When CdZn₂STeSe in I2₁2₁2₁, No. 24 is calculated with optPBE-vdW (remark: doubtful: it includes the strain energy of another functional's geometry), the energy of mixing from CdZn2STe2 and CdZn2SSe2 in the C222 structure is 9.542 meV/atom. When Cd₂Zn₄S₂Te₃Se in C2, No. 5 is calculated with LDA (remark: doubtful: it includes the strain energy of another functional's geometry), the energy of mixing from CdZn2STe2 and CdZn2SSe2 in the C222 structure is 7.891 meV/atom.